DFT results

YSeO3F(001) slab (space group P21/c), film thickness 10.6 Å by vdW-DF3-opt2 (remark: doubtful: it includes the strain energy of another functional's geometry) => E_surf 0.70 J m⁻²